DFT results

F2 adsorbed on fluorinated monoclinic HfO2(-111), with 18.3 F per nm², coverage 0.76 per nm², intact by rev-vdW-DF2//r2SCAN+rVV10 (remark: not checked against measurements; the surface is metastable, as it has a lower form; at best metastable, as a reacted form is lower in r2SCAN+rVV10) => adsorption energy (negative if bound) -0.12 eV
WCl5 on fluorinated α-Al2O3(0001), bridging F density 15.3 × 10¹⁴ cm⁻², coverage 0.73 per nm², intact by rev-vdW-DF2//r2SCAN+rVV10 (remark: not checked against measurements) => adsorption energy (negative if bound) -0.32 eV
CH3OH_ads on molybdenum (321) by r2SCAN+rVV10//rev-vdW-DF2 (remark: the same calculation in rev-vdW-DF2 missed its lab check) => adsorption energy (negative if bound) -1.20 eV, formation energy (against CH4(g), H2O(g) and H2(g)) 0.08 eV
(1,5-cyclooctadiene)(ethylcyclopentadienyl)iridium adsorbed on α-cristobalite SiO2(101) with 4.9 single silanols per nm², coverage 0.61 per nm², intact by rev-vdW-DF2//r2SCAN+rVV10 (remark: the same calculation in r2SCAN+rVV10 missed its lab check) => adsorption energy (negative if bound) -0.90 eV
Ta(NtBu)(NEt2)3 adsorbed on bare InP(110), coverage 0.51 per nm², intact by ωB97M-V//r2SCAN+rVV10 (remark: the same calculation in r2SCAN+rVV10 missed its lab check) => adsorption energy (negative if bound) -1.82 eV
GaMe3 adsorbed on TiN(111), with a full layer of NH in the places of the next N, coverage 1.08 per nm², intact by RPA@PBEsol//r2SCAN+rVV10 (remark: not checked against measurements; an idealized termination) => adsorption energy (negative if bound) -0.47 eV
HfCp2Me2 adsorbed on β-Si3N4(0001) with 6.0 F and 6.0 NH per nm², coverage 0.67 per nm², intact by r2SCAN+rVV10 (remark: not checked against measurements; at best metastable, as a reacted form is lower in r2SCAN+rVV10) => adsorption energy (negative if bound) -0.60 eV
methanol on the bare MgO(100) surface, coverage 0.71 per nm², intact by RPBE-D3//r2SCAN+rVV10 => adsorption energy (negative if bound) -0.65 eV
Si2Cl6 adsorbed on Si-terminated CoSi2(111) precovered with 2.0 Co(Cp) per nm², 1.49 nm² cell by optB88-vdW//rev-vdW-DF2 (remark: the same calculation in rev-vdW-DF2 missed its lab check on clean surfaces) => adsorption energy (negative if bound) -0.89 eV
TiF3(ads) on Al3Ti(110) with Al termination by rev-vdW-DF2 (remark: this method missed its lab check) => adsorption energy (negative if bound) -2.49 eV, formation energy (against Ti(s), HF(g) and H2(g)) -5.69 eV
SiI3CH2CHCH2 adsorbate on PtSi(011) with Si termination, indexed with axes b < a < c by RPBE//rev-vdW-DF2 (remark: the same calculation in rev-vdW-DF2 missed its lab check) => adsorption energy (negative if bound) -0.56 eV, formation energy (against CH4(g), SiH4(g), HI(g) and H2(g)) 0.92 eV
CH2NH(ads) on Mo3Si(110) with Si termination by optB88-vdW//rev-vdW-DF2 (remark: the same calculation in rev-vdW-DF2 missed its lab check) => adsorption energy (negative if bound) -1.65 eV, formation energy (against CH4(g), NH3(g) and H2(g)) 0.69 eV